Pb6Se5Te(010) (C2/m), 6.5 Å thick by PET-OMat-S (machine-learned potential) -> specific surface energy 0.50 J/m2
Ba2ZnNAs (P21/m), (010) surface, 8.3 Å film by r2SCAN+D3(BJ)-ATM+SOC (remark: doubtful: it includes the strain energy of another functional's geometry) -> specific surface energy 0.87 J/m2
HfTa2MoC3(11-20) (R3m), 4.7 Å thick by SevenNet-l3i5 (machine-learned potential) -> specific surface energy 2.62 J/m2
TiAuAl(11-20) (P63/mmc), 4.4 Å thick by r2SCAN+D3(BJ)+SOC (remark: doubtful: it includes the strain energy of another functional's geometry) -> specific surface energy 1.94 J/m2
Cs2Ga3(101) (I4/mmm), 17.3 Å thick by PET-MAD-S 1.6 (machine-learned potential) -> specific surface energy 0.17 J/m2
TaN (I41md), (110) surface, 13.3 Å film by GGA-PBEsol -> specific surface energy 3.31 J/m2
ordered Mg0.5Cd0.5Te(110) (Pmc21), 4.0 Å thick by MACE-MPA-0+D3(BJ) (machine-learned potential) -> specific surface energy 0.34 J/m2
Mg6RhBi2(10-10) (P-62m), 21.1 Å thick by optB88-vdW (remark: doubtful: it includes the strain energy of another functional's geometry) -> specific surface energy 0.56 J/m2
PdAu4Al(010) (Amm2), 8.0 Å thick by r²SCAN (remark: doubtful: it includes the strain energy of another functional's geometry) -> specific surface energy 1.00 J/m2
NbSn2 (I4/mmm), (100) surface, 9.1 Å film by HSEsol (remark: doubtful: it includes the strain energy of another functional's geometry) -> specific surface energy 1.83 J/m2
Ba4LaO5(100) (I4), 4.3 Å thick by HSE (remark: doubtful: it includes the strain energy of another functional's geometry) -> specific surface energy 0.49 J/m2
Ba3SnN(11-20) (P63/mmc), 15.1 Å thick by HSE (remark: doubtful: it includes the strain energy of another functional's geometry) -> specific surface energy 0.45 J/m2
HfTi4C2N3 (C2/m), (001) surface, 19.3 Å film by TM (remark: doubtful: it includes the strain energy of another functional's geometry) -> specific surface energy 2.79 J/m2
YNiGe2(001) (Cmcm), 8.3 Å thick by optPBE-vdW (remark: doubtful: it includes the strain energy of another functional's geometry) -> specific surface energy 1.01 J/m2
LaRu2NiGa4(10-10) (R-3m), 4.8 Å thick by r2SCAN+rVV10 (remark: doubtful: it includes the strain energy of another functional's geometry) -> specific surface energy 1.64 J/m2
TiTa4W5(110) (P4/mmm), 9.0 Å thick by r²SCAN -> specific surface energy 2.92 J/m2
PtAg2(10-11) (P-3m1), 6.9 Å thick by EAM (force field) -> specific surface energy 1.50 J/m2
ZrNbGa(100) (P4/nmm), 3.8 Å thick by GGA-PBEsol -> specific surface energy 2.21 J/m2
La2PdGe2 (C2/m), (010) surface, 8.8 Å film by r²SCAN -> specific surface energy 1.21 J/m2
Ti2MoC3 (Pnma), (001) surface, 9.1 Å film by PET-OMat-S (machine-learned potential) -> specific surface energy 3.06 J/m2
CaPtP (P-6m2), (11-20) surface, 10.0 Å film by HISS (remark: doubtful: it includes the strain energy of another functional's geometry) -> specific surface energy 1.22 J/m2
Y5PdIn4(110) (P4/mmm), 9.9 Å thick by DFT-LDA (remark: doubtful: it includes the strain energy of another functional's geometry) -> specific surface energy 1.20 J/m2
Rh5NiAl4(110) (P4/mmm), 8.4 Å thick by GGA-PBEsol -> specific surface energy 2.19 J/m2
YGa4(100) (Imma), 8.8 Å thick by r²SCAN -> specific surface energy 0.88 J/m2
Mg2YPd (Cmcm), (001) surface, 16.5 Å film by HSE (remark: doubtful: it includes the strain energy of another functional's geometry) -> specific surface energy 0.96 J/m2
Hf3Si2(101) (P4/mbm), 4.8 Å thick by HSE (remark: doubtful: it includes the strain energy of another functional's geometry) -> specific surface energy 2.49 J/m2
NiCu2 (P-3m1), (10-10) surface, 10.8 Å film by EAM (force field) -> specific surface energy 2.51 J/m2
CrZrCN(11-20) (R3m), 6.3 Å thick by GGA-PBEsol (remark: not the ground state) -> specific surface energy 2.59 J/m2
K4AgCl5(100) (I4), 4.8 Å thick by PBEsol+D3 (remark: doubtful: it includes the strain energy of another functional's geometry) -> specific surface energy 0.35 J/m2
RhPd4Ni4 (I4/mmm), (100) surface, 7.9 Å film by HSE12 (remark: doubtful: it includes the strain energy of another functional's geometry) -> specific surface energy 1.18 J/m2
TaIr(001) (I41/amd), 10.4 Å thick by mBEEF (remark: doubtful: it includes the strain energy of another functional's geometry) -> specific surface energy 2.90 J/m2
Mg4La2PtCu(010) (Amm2), 10.8 Å thick by HSE (remark: doubtful: it includes the strain energy of another functional's geometry) -> specific surface energy 0.99 J/m2